When a surface Cu atom (bonded to 8 Cu, and to Cl and Hf of the adsorbate; 0.1 Å above the adsorbate-free surface's top heavy atom; one of 4 alike) beside intact adsorbed HfCl4 on adsorbate-free Cu(100) (surface coverage 0.99 nm⁻²) is calculated with r2SCAN on r2SCAN+rVV10 geometries, the net Bader charge of the copper atom in the ground state is 0.13 e and the Bader charge of Cu with the core hole (hole charge included) is 0.62 e.
We ran r2SCAN on r2SCAN+rVV10 geometries on a Cu atom (in C5H7CuO2; bonded to 2 O, and to O of the surface) of the adsorbed product of the step O-H* + Cu(acac)2 → O-Cu(acac)* + Hacac on silanol-terminated SiO2 (α-cristobalite, (101) face) with 4.9 single ≡Si–OH sites per nm² (surface coverage 0.61 nm⁻²) (remark: the product may have lower forms; less sure, as electrons probably drifted into a level that the hole pulls down) and found that its Bader charge of Cu with the core hole (hole charge included) is 1.43 e, its site-resolved Cu spin moment after core-hole creation is 0.03 μ_B and its number of electrons gained by the adsorbate on core-hole formation from Bader analysis, which overestimates the charge transfer is 0.38.
We ran r2SCAN on a complex of a scandium-for-hafnium substitution and interstitial copper in m-HfO2 (charge +2, atom: Cu with 4 O at 1.82 to 1.84 Å, 1 Sc at 2.55 Å and 1 Hf at 2.60 Å, part of the defect) and found that its net Bader charge on Cu in the ground state is 1.14 e.
We ran r2SCAN on (0001) cleavage through a layer of substitutional Cu on Ru sites in Ru in P6_3/mmc (Cu in the uncleaved crystal, Cu areal density 15.79 nm⁻², i.e. 1 per 2D primitive cell, uncharged cell, interlayer spacing 2.13 Å at the cut) and found that its Bader charge on Cu is 0.05 e, its d_min(Cu-Ru) is 2.648 angstrom and its length increase ΔL perpendicular to the sheet is -0.13 angstrom.